tetragonal In<sub>3</sub>Mg<sub>2</sub>AgLi<sub>2</sub>S<sub>8</sub> in P-4 / HSE06 hybrid DFT / calculated least direct gap 2.76 eV / calculated band gap with spin-orbit coupling 2.76 eV
AgCu2O4 in C2/m / r2SCAN meta-GGA / density 6.34 g/cm³ / energy above competing phases 99 meV/atom / cohesive energy 3.56 eV/atom / states at Fermi level 0.22 per eV per atom
cubic Ir<sub>2</sub>TaLi in Fm-3m, (110) surface / r2SCAN meta-GGA / surface energy 2.71 J/m2
orthorhombic Mo<sub>3</sub>Ir<sub>2</sub>O<sub>12</sub> in Pbcn / r²SCAN+U / density 5.11 g/cm³ / energy above competing phases 61 meV/atom
hexagonal Be<sub>2</sub>Pt<sub>3</sub>Lu in P6/mmm / r2SCAN meta-GGA / volume 14.6 Å³/atom
tetragonal Pt<sub>2</sub>USi<sub>2</sub> in P4/nmm / r2SCAN meta-GGA / net moment 0.00 μB/atom
hexagonal Ti<sub>6</sub>BAs<sub>2</sub> in P-62m / r2SCAN meta-GGA / volume 14.8 Å³/atom
tetragonal RhLi<sub>4</sub>H<sub>4</sub> in I4/m, (101) surface / r2SCAN meta-GGA / work function 2.56 eV
Zn23Be2S24 in Cm / r2SCAN meta-GGA / shear modulus 36 GPa / Young's modulus 94 GPa
orthorhombic Ga<sub>2</sub>Co<sub>3</sub>WTa<sub>2</sub>As in C222 / HSE06 hybrid DFT / calculated least direct gap 1.01 eV
Be2BPN4 in Pc, (010) surface / r2SCAN meta-GGA / surface energy 1.39 J/m2
orthorhombic Ga<sub>2</sub>NiSc in Cmcm / r2SCAN meta-GGA / energy of formation -0.69 eV/atom
Ti2PtB3 in P-3m1 / r2SCAN meta-GGA / shear modulus 153 GPa / Young's modulus 376 GPa
trigonal Ga<sub>2</sub>MgTe<sub>2</sub>Se<sub>2</sub> in P-3m1 / r²SCAN+rVV10 / net moment 0.00 μB/atom
monoclinic Hf<sub>3</sub>Y<sub>2</sub>N<sub>6</sub> in C2/m / HSE06 hybrid DFT / calculated band gap 1.40 eV
Ag2InGaO4 in P-3m1 / HSE06 hybrid DFT / volume 13.4 Å³/atom
cubic GaAcO<sub>3</sub> in Pm-3m / r2SCAN meta-GGA / net moment 0.00 μB/atom
Ti3O2N2 in R-3m / r2SCAN meta-GGA / bulk modulus 87 GPa
CsScHf3N5 in C2/m / r²SCAN+rVV10 / volume 18.0 Å³/atom
monoclinic SnCaBa<sub>2</sub>Te<sub>4</sub> in P2/m / r2SCAN meta-GGA / bulk modulus 35 GPa
ZrW2N4 in Pbcn, (100) surface / r2SCAN meta-GGA / surface energy 2.42 J/m2
trigonal Bi<sub>2</sub>ScEr in P-3m1 / r²SCAN+rVV10 / bulk modulus 63 GPa
tetragonal Al<sub>4</sub>Ca in I4/mmm / r2SCAN meta-GGA / volume 21.0 Å³/atom
orthorhombic InLa<sub>2</sub>RbO<sub>5</sub> in Pnma / HSE06 hybrid DFT / calculated least direct gap 4.32 eV